First-principles data

harmonic transition-state theory on optB88-vdW//rev-vdW-DF2 predicts that the reaction Rh(acac)* → Rh(CH3C(O)CHC(CH2)O)* + H* on Si-terminated MnP-type RhSi(011) (axes b < a < c) (acac: acetylacetonate) (remark: the same calculation in rev-vdW-DF2 missed its lab check on barriers; the barrier may be too low, as DFT didn't follow the whole path) has a base-10 logarithm of the forward reaction rate constant in s⁻¹ at 200 °C of 8.3, a base-10 logarithm of the forward reaction rate constant in s⁻¹ at 300 °C of 9.2, a base-10 logarithm of the forward reaction rate constant in s⁻¹ at 400 °C of 9.8 and a lg(k_rev/s⁻¹) at 300 °C, site-normalised, unit coverages of 13.1.
ωB97M-V/SMD//B3LYP-D4 gives the first intermediate in the aqueous cleavage of the Zr-O bond of Zr(OH)3-OSi(OH)3 (a cluster model of a silicate of Zr) by F⁻ (3 further explicit waters, etchant at 1 mol/L, a path on which the metal first binds the new group; at this point: with the bond whole and a new group other than water on the metal) a Wiberg index of the scissile Zr–O bond to the leaving group of 0.66, a partial charge on the central Zr from IAO population analysis of 1.74 e, an IAO charge on the leaving O of -1.00 e and a Wiberg bond index (WBI) for the new Zr-F bond of 0.60.
PBEsol on HSE06 geometries gives N on O's site in bixbyite In2O3 (Ia-3) (charge 0, spin 1/2, about C1 symmetry, nucleus: In with 5 O at 2.17 to 2.21 Å and 1 N at 2.19 Å, 2.19 Å from the atom with the most spin) (remark: the isotropic part lacks core polarization) a ¹¹⁵In isotropic hyperfine constant of -168 MHz and an anisotropic ¹¹⁵In hyperfine interaction constant b (A∥ = a + 2b) of -1.53 MHz.
r²SCAN ΔSCF gives the silicon-hydrogen pair (Si(Ga)–H(i)) in gallium nitride (GaN) (charge 0, atom: N with 1 Si at 1.82 Å and 3 Ga at 1.95 to 2.02 Å, 1.8 Å from the defect) (remark: such values missed their lab check) a change in nitrogen 1s binding energy from its perfect-crystal value of 0.07 eV, a N 1s initial-state CLS vs. defect-free bulk of -0.01 eV and a final-state contribution to the N 1s core-level shift relative to the perfect crystal of 0.08 eV.
ωB97X-D3(BJ) gives the transition state of the gas-phase reaction Si(CH3)3(N(CH3)2) + B(OH)(OSiH3)2 → Si(CH3)3(OB(OSiH3)2) + HN(CH3)2 (singlet path; second reactant: a molecular model of boron's hydroxyl; surface modeled: silica) an imag. freq. (abs. value) of 85 cm-1 and a Hirshfeld charge of the first reactant fragment of 0.40 e.
PBEsol (partly with r²SCAN force constants) + T-matrix and Boltzmann transport predicts that iron substituting for carbon in 3C-SiC (F-43m) (uncharged defect, iron relaxed away from the ideal site, effectively an interstitial with an adjacent vacancy) (remark: the same calculation in r2SCAN missed its lab check; may not be converged in the phonon mesh; from a small supercell, whose images affect the defect strongly; rough, as a distortion around the defect is nearly unstable) has a lattice thermal conductivity at 300 K for a defect concentration of 1 × 10¹⁷ cm⁻³ of 481 W m-1 K-1, a lattice thermal conductivity at 300 K for a defect concentration of 1 × 10¹⁸ cm⁻³ of 464 W m-1 K-1, a phonon thermal conductivity at 300 K and a defect density of 1 × 10¹⁹ cm⁻³ of 362 W m-1 K-1 and a phonon thermal conductivity at 300 K and a defect density of 1 × 10²⁰ cm⁻³ of 148 W m-1 K-1.
PBE0-D3(BJ) predicts that the gas-phase reaction Cu(hfac)(NMe3) → Cu(hfac) + NMe3 (hfac: hexafluoroacetylacetonato) has a Cu-N bond distance to the departing ligand in the reactant complex of 1.943 Å, a total Wiberg-Mayer bond index to the leaving ligand of 0.31, a relaxed stretching force constant of the bond being broken of 152 N/m, a Bader charge of the leaving ligand in the reactant of 0.16 e and an electronic dissociation energy to frozen fragments of 183 kJ/mol.
r2SCAN meta-GGA predicts that the Σ13 (510)[001] symmetric tilt grain boundary in fluorite CoSi2 (remark: may include another fault beside the boundary; a lower structure may exist; may depend on the cell's size) has a radius of the largest sphere that contains no nucleus of 2.35 Å.
rev-vdW-DF2 on r²SCAN+rVV10 geometries predicts that the reaction Si-O + NH3 → Si-NH2 + H-O of one molecule with one Si-O bond in porous organosilicate glass (SiCOH) with a CH3:Si ratio of 2:3 (Si27C18O45H54 model) (at one 1.63 Å bond selected for a low product energy, attacked Si coordinated by 3 O and 1 C, leaving O by 2 Si, Si–O–Si angle 138°) (remark: barely checked against measurements; the glass is a bond-switching model; probably about 0.2 eV too low, to judge by coupled cluster on molecules) has a saddle-point energy (isolated molecule + pristine glass taken as zero) of 1.23 eV and a reaction barrier measured from the molecule's most stable state beside the bond of 1.56 eV.
r²SCAN on r²SCAN+rVV10 geometries predicts that intact adsorbed HfCl4 on bare cubic TaN(100), distorted (coverage 0.65 per nm²) (remark: the thin slab distorts; the surface is metastable, as it has a lower form) has an electron work function (EWF) with adsorbate of 3.55 eV.
r²SCAN+rVV10 gives one H2 molecule in TiO2 in the amorphous state (most favorable site in one cell, center to nearest glass atom 2.29 Å before insertion, shortest contact after insertion 2.23 Å for H–O, no thermal motion) (remark: a learned potential made the glass) a highest harmonic eigenfrequency of the guest with the glass immobilised of 4370 cm-1, a harmonic vibrational frequency of the guest's 2nd highest mode with the glass atoms frozen of 600 cm-1, a 3rd highest harmonic eigenfrequency of the guest with the glass immobilised of 520 cm-1, a 4th highest guest harmonic frequency in the frozen-host approximation of 450 cm-1, a 5th highest guest harmonic frequency in the frozen-host approximation of 370 cm-1 and a 6th highest guest harmonic frequency in the frozen-host approximation of 280 cm-1.
ωB97M-V//ωB97X-D3(BJ) predicts that the gas-phase dissociative ionization e⁻ + nPrCOOH → CH3CH2CH2CO⁺ + OH + 2 e⁻ (parent molecule: butyric acid) has a thermochemical onset at 0 K of 11.25 eV.
transition-state theory on ωB97M-V//r²SCAN+rVV10 gives the reaction O-H* + Hf(OiPr)4 → O-Hf(OiPr)3* + iPrOH (Hf(OiPr)4 = tetraisopropoxohafnium) on methylated amorphous SiO2 (a model of SiOCH), with 2.8 Si-CH3 and 1.4 OH per nm² (1.45 nm² cell, gas at 10 Pa) (remark: r2SCAN+rVV10 missed its lab check on sticking probabilities; one patch of a glass that a learned potential made; the slab may have a lower form) a log10 of the net rate per site in s⁻¹ at 150 °C, ignoring competing reactions of 4.1, a log10 of the net rate per site in s⁻¹ at 250 °C, ignoring competing reactions of 4.1, a log10 of the net rate per site in s⁻¹ at 350 °C, ignoring competing reactions of 4.0 and a log10 of the net rate per site in s⁻¹ at 450 °C, ignoring competing reactions of 3.5.
ωB97M-V/SMD//B3LYP-D4 predicts that the transition state in the aqueous oxidation of the Si-Ge bond of SiH2(GeH3)-GeH3 (a cluster model of SiGe) by H2O2 with HF (3 further explicit waters, etchant at 1 mol/L, its parts already together, one-step oxidation; at this point: Si-O forms, Ge-O forms, Si-Ge breaks, O-O breaks and 4 H transfers) has a Wiberg index of the scissile Si–Ge bond to the leaving group of 0.73, a partial charge on the central Si from IAO population analysis of 0.63 e, an IAO charge on the leaving Ge of 0.18 e and a forming-bond Si–O Wiberg index of 0.47.
RPBE ΔSCF on r²SCAN+rVV10 geometries gives an N atom (bonded to 2 H, and to 2 Ir of the surface) of intact adsorbed NH2 on Ir(111) surface with a 1/4 ML (2×2) oxygen overlayer in fcc hollow sites (areal coverage of 0.98 per square nanometer) (remark: not checked against measurements) a N 1s binding energy shift relative to N bonded to 3 H in gas-phase NH3, with the work function of the adsorbate-free surface added of -1.55 eV.
vdW-DF2 predicts that iPrOH adsorbed on bare Cu(111) (adsorbed as the whole molecule, 1.14 per square nanometre) (remark: the same calculation in r2SCAN+rVV10 missed its lab check) has an adsorbate binding energy Eb (more negative = stronger binding) of -0.43 eV.
ωB97M-V//ωB97X-D3(BJ) gives the gas-phase abstraction Ru(C2H5)Cp(CO)2 + NH2 → Ru(C2H4)Cp(CO)2 + NH3 (remark: this method missed its lab check on transition metals' reaction enthalpies) an enthalpy of reaction at 298 K of -64.2 kJ/mol, a Gibbs free energy of reaction at 100 °C and 1 bar of -68.1 kJ/mol, a Gibbs free energy of reaction at 200 °C and 1 bar of -69.3 kJ/mol, a Gibbs free energy of reaction at 300 °C and 1 bar of -70.7 kJ/mol and a Gibbs free energy of reaction at 400 °C and 1 bar of -72.0 kJ/mol.
PBE0-D3(BJ)//ωB97X-D3(BJ) predicts that the gas-phase silylation Ru(dmpd)2 + SiH4 → Ru(SiH3)(dmpd) + Hdmpd (Hdmpd: 2,4-dimethyl-1,3-pentadiene, dmpd: 2,4-dimethylpentadienyl) (remark: not checked against measurements; the saddle lies below the separated products; part of the path wasn't followed, so the barrier may be higher) has a H(TS) − H(separated reactants) at 298 K on the singlet (S = 0) surface of 45.9 kJ/mol.
r²SCAN+rVV10 gives the ligand transfer F* + GeCl4 → Cl* + GeFCl3, which hands Cl to a top Al atom (originally bonded to 5 F) on surface site with coordination number 5 on α-AlF3(01-12) (1.92 nm² supercell) a ZPE(TS) − ZPE(adsorbed state) of 0.00 eV, a zero-point vibrational energy correction to the TS energy, with separated reactants as the zero of energy of 0.02 eV and a ZPE contribution to the adsorption energy of the unreacted adsorbed state of 0.02 eV.
a collision-limit estimate on PBE0-D3(BJ) gives the gas-phase reaction ReCp(vtms)(CO)2 → ReCp(vtms)(CO) + CO (vtms: vinyltrimethylsilane) (remark: not checked against measurements) an upper limit of log10 k∞ (k∞ in s⁻¹) at 200 °C of -8.3, an upper limit of log10 k∞ (k∞ in s⁻¹) at 300 °C of -3.8 and an upper limit of log10 k∞ (k∞ in s⁻¹) at 400 °C of -0.7.
DFT (PBEsol) predicts that Y-substituted wurtzite Al0.67Sc0.33N (12.5% cation-site substitution) (relaxed lattice parameters and positions (zero stress), one Al26Sc16Y6N48 SQS, no configurational averaging) (remark: the same calculation in r2SCAN+rVV10 missed its lab check) has an electromechanical coupling coefficient k_t² of 28.2 %.
rev-vdW-DF2 gives cyclo[C(C(CH)(CH3))CCHC(CH3)(O)CHCH]* + O* → cyclo[C(C(C)(CH3))CCHC(CH3)(O)CHCH]* + OH* on Ru(10-11) (remark: this method missed its lab check) an Ea relative to separately adsorbed reactants of 1.75 eV.
r2SCAN meta-GGA predicts that an O atom (neighbours Ga at 1.82 Å (which has 4 O), In at 2.05 Å (4 O), Zn at 2.17 Å (4 O); 3.08 Å from the defect) at an O vacancy holding one H (charge +1; as H on metal; the missing O was bonded to 2 In and 1 Ga; nearest metals Ga at 1.7 Å, In at 2.1 Å, Zn at 3.3 Å, In at 3.4 Å and In at 3.6 Å) in low-density a-InGaZnO4 (ρ = 4.75 g/cm³) (remark: such values missed their lab check; a learned potential made the glass; includes a lasting rearrangement of the glass) has a ¹⁷O QCC (C_Q) of 4.42 MHz and an asymmetry parameter η of the electric field gradient tensor of 0.57.
r²SCAN+rVV10 gives the reaction [C5H7O2]* + HfCp2Cl2 → Cl* + [C5H7O2]Hf(C5H5)2Cl* (HfCp2Cl2 = dichlorobis(cyclopentadienyl)hafnium) at a full inhibitor layer of acetylacetone (enol) (bound by Hacac → C5H7O2* + ½ H2; 2.7 per nm²) on clean (110) facet of W (surface cell area 1.48 nm²) (remark: an unconfirmed saddle) a q_Bader of the reacting W atom at the transition state of 0.12 e, a q_Bader of the reacting O atom at the transition state of -1.23 e, a q_Bader of the reacting Hf atom at the transition state of 2.27 e and a q_Bader of the reacting Cl atom at the transition state of -0.69 e.
r²SCAN+rVV10//rev-vdW-DF2 gives the splitting of adsorbed SiClI3 into adsorbed SiClI2 and one iodine adatom on the silicon-terminated (210) face of TiSi (axis lengths b < c < a) (remark: the same calculation in rev-vdW-DF2 missed its lab check; an adsorbate has partly split; it probably has a faster way to split) an activation energy from the adsorbed reactant of 0.15 eV.
PBE0-D3(BJ)//ωB97X-D3(BJ) gives the gas-phase dissociation ZrCpF2 → ZrCpF + F (remark: not checked against measurements) a BDE at 0 K of 6.52 eV.
LC-ωPBE-D3(BJ)/SMD//B3LYP-D4 with no outer waters gives the aqueous conversion of [Ru(C2H7NO)2(H2O)2]³⁺ (octahedral, doublet, ligand bound by 2 alcohol OH and 2 amine N, protonated at coordinated alcohol O ×2) to [Ru(C2H6NO)(C2H8NO)(H2O)3]³⁺ (octahedral, doublet, ligand bound by 1 alcohol O, 1 alcohol OH and 1 amine N, protonated at amine N and coordinated alcohol O) (balanced by liquid water; ligand, in any protonation state: ethanolamine) (remark: not checked against measurements) a standard Gibbs energy difference (products − reactants) at 25 °C of 20.4 kJ/mol.
r²SCAN-D4/SMD//B3LYP-D4 with 12 explicit outer waters predicts that the aqueous half-reaction [MoO2F2(OH)(H2O)]⁻ + H⁺ + e⁻ ⇌ [MoOF2(OH)2]⁻ + H2O (remark: the method's mean absolute error on like measurements is 0.30 V) has a standard reduction potential vs. SHE of -0.07 V.
transition-state theory on r²SCAN-D4//PBE0-D3(BJ) gives the gas-phase reaction Zr(NEt2)4 → ZrH(NEt2)3 + EtN=CHMe (remark: not checked against measurements; the saddle lies below the separated products) a log10 of the first-order rate coefficient at the high-pressure limit, in s⁻¹, at 200 °C of -4.9, a log10 of the first-order rate coefficient at the high-pressure limit, in s⁻¹, at 300 °C of -1.7 and a log10 of the first-order rate coefficient at the high-pressure limit, in s⁻¹, at 400 °C of 0.5.
optB88-vdW//rev-vdW-DF2 gives the dissociation of adsorbed CH3NCH2 into adsorbed CH3NCH and H on Mo(111) (remark: the same calculation in rev-vdW-DF2 missed its lab check) an activation energy from the adsorbed reactant of 0.55 eV and a transition-state level on the energy profile, with the gas-phase reactant as zero of -1.73 eV.
r²SCAN+rVV10 gives a free-standing (112) slab of tetragonal (P42/nmc) HfO2 with 8 cation layers (both surfaces with 1 × (2 Cl in place of one O) per 36 Å² cell each, indexed to a 3.6 Å × 3.6 Å × 5.2 Å cell) (remark: not checked against measurements; it may have no barrier to the lower form; only metastable; the k-mesh can miss a band edge) a mean electron affinity χ of the two faces, referenced to the bulk conduction band minimum of 4.38 eV.
binary-encounter-Bethe (BEB) theory on Hartree-Fock orbitals with an ωB97M-V threshold predicts that gaseous HfEtCl (name: chloro(ethyl)hafnium) (remark: not checked against measurements; Hartree-Fock's electronic state may differ from DFT's; the spin-orbit correction may lower a closed shell slightly too much) has a total electron-impact ionization cross section at 50 eV of 13.6 Å², a total electron-impact ionization cross section at 70 eV of 13.9 Å², a total electron-impact ionization cross section at 100 eV of 13.2 Å², a total electron-impact ionization cross section at 200 eV of 10.1 Å², a total electron-impact ionization cross section at 500 eV of 5.80 Å² and a total electron-impact ionization cross section at 1000 eV of 3.49 Å².